An O atom (bonded to 1 In, 1 Ga and 1 Zn; 3.03 Å from the defect) at an O vacancy holding two H (charge +2; as one H on metal and a hydroxyl; the missing O was bonded to 2 Ga and 1 Zn; nearest metals Ga at 1.9 Å, Ga at 1.9 Å, Zn at 2.6 Å, In at 3.6 Å and Ga at 3.8 Å) in amorphous InGaZnO4 of low density (5.24 g/cm³) was studied in r²SCAN (remark: not checked against measurements; a learned potential made the glass; without the cell's charged background, about 0.2 eV higher per unit of positive charge; with the core hole its sign may differ), where its O 1s BE shift (initial state only) vs. mean O BE of the defect-free film equals 0.51 eV and its change in the atom's initial-state O 1s binding energy on introducing the defect equals 0.26 eV.